Simulation summary

an extra C atom in amorphous Ta50Si20N30, in one cell, at the highest saddle of the easiest endless path, with nearby atoms Si 1.89, Si 1.90, Ta 2.12, Ta 2.17, Ta 2.34 Å away, without zero-point energy by RPBE on rescaled r²SCAN geometries (remark: not checked against measurements; for H in metallic glasses such barriers are mostly above the measured ones; a learned potential made the glass) -> activation energy for permeation per atom, referenced to carbon in diamond 2.00 eV
one oxygen atom introduced into the amorphous NbN structure, mean over sampled cells, zero-point vibrations neglected by r2SCAN (remark: not checked against measurements; a cell of the glass isn't fully settled; the settled glass's own saddles weren't calculated, which makes the barrier unsure; for H in metallic glasses such barriers are mostly above the measured ones; a learned potential made the glass) -> activation energy of permeability (per atom, from triplet-state O2 gas) -1.46 eV
one chlorine atom introduced into the amorphous Ta50Si20N30 structure, mean over sampled cells, zero-point vibrations neglected by PBEsol on rescaled r²SCAN geometries (remark: not checked against measurements; a lower path may have been missed; the chain of hops may not join up in DFT; for H in metallic glasses such barriers are mostly above the measured ones; a learned potential made the glass) -> activation energy Qp for permeation from gaseous Cl2 on a per-atom basis 3.73 eV
one chlorine atom introduced into the amorphous Mo2C structure, in one cell, at the highest saddle of the easiest endless path, with nearby atoms Mo 2.25, Mo 2.30, Mo 2.32, Mo 2.38, C 2.56, Mo 2.72, Mo 2.86 Å away, without zero-point energy by PBEsol on rescaled r²SCAN geometries (remark: not checked against measurements; for H in metallic glasses such barriers are mostly above the measured ones; a learned potential made the glass) -> activation energy Qp for permeation from gaseous Cl2 on a per-atom basis 3.57 eV
one oxygen atom introduced into the amorphous Ni55W45 structure, mean over sampled cells, zero-point vibrations neglected by RPBE on rescaled r²SCAN geometries (remark: not checked against measurements; a cell of the glass isn't fully settled; the settled glass's own saddles weren't calculated, which makes the barrier unsure; for H in metallic glasses such barriers are mostly above the measured ones; a learned potential made the glass) -> activation energy of permeability (per atom, from triplet-state O2 gas) 0.03 eV